DFT results

Crystal, Symmetry, Theory, Electronic DOS in a window of about ±0.2 eV centered on the Fermi energy [states/eV per atom]
BiSbO₂Se₂, No. 65, DFT-PBE, 0.482
monoclinic cobalt monogermanide, -, vdW-DF-cx, 0.585